{"compound": "bare TiN(100) versus amorphous Si3N4 with 4.3 NH2 and 4.3 NH per nm²", "system": "initial uptake of bis(ethylcyclopentadienyl)ruthenium after the inhibitor acetylacetone (enol) (100 Pa; a full layer wherever it stays), precursor at 10 Pa", "method": "transition-state theory on r²SCAN+rVV10 (no better than guessing on published processes)", "remark": "this method missed its lab check on sticking probabilities; first steps on ideal surfaces, not a film's selectivity; one patch of a glass that a learned potential made; the slab has a lower form; this approach missed its lab check on selectivity; uptake on Si3N4 is rough; uptake on TiN(100) is rough", "log₁₀(r(TiN(100))/r(Si3N4)), T = 150 °C": -67.1, "log₁₀(r(TiN(100))/r(Si3N4)), T = 250 °C": -54.2, "log₁₀(r(TiN(100))/r(Si3N4)), T = 350 °C": -45.4}